Computed values

r2SCAN gives hexagonal titanium selenide TiSe (space group #187) a shear modulus of 85.8 GPa and a Young's modulus of 209 GPa.
r2SCAN+rVV10 gives a (001)-oriented surface of orthorhombic bismuth indium telluride BiInTe (space group #62) an ionization energy of 5.22 eV.
r2SCAN predicts that MgZr2Ag (space group P4/mmm) has a density of 6.30 g/cm³, an energy above competing phases of 139 meV/atom, a cohesive energy of 3.96 eV/atom and a states at Fermi level of 0.73 per eV per atom.
r2SCAN predicts that TaWSi (space group Pnma) has a net magnetic moment of 0.00 μB/atom.
HSE06 predicts that tetragonal magnesium cobalt hydride Mg2CoH5 (space group #107) has a theoretical band gap of 1.03 eV. As measured, Mg2CoH5 (P4/nmm) has a band gap of 2.0 eV (empty Mg p-states to valence band edge, X-ray absorption and emission).
r2SCAN+rVV10 gives a (001)-oriented surface of orthorhombic Bi2InSe4I (space group #63) an ionization energy of 6.63 eV.
r2SCAN+U predicts that a (11-20)-oriented surface of rhombohedral copper ruthenium oxide CuRu3O12 (space group #161) (remark: perhaps lowered by a distortion) has a surface energy of 0.09 J/m2.
G0W0 from r2SCAN, before the exciton predicts that orthorhombic BaB2Se6 (space group #64) has a theoretical band gap by G0W0, before the exciton of 3.06 eV.
r2SCAN gives orthorhombic Mn-Pb compound Mn2Pb (space group #63) a density of 9.04 g/cm³, an energy above competing phases of 179 meV/atom, a cohesive energy of 2.91 eV/atom and a states at Fermi level of 0.45 per eV per atom.
PBEsol gives the (114) surface of MnFe2B4 (space group Immm) a work function of 4.97 eV.
r2SCAN predicts that tetragonal Nd-Cr-Al compound NdCr4Al8 (space group #139) (remark: 4f moments left out) has a net magnetic moment of 0.00 μB/atom.
r2SCAN+rVV10 gives Al2Si2O7 (space group C2/c) a static dielectric constant of 6.4.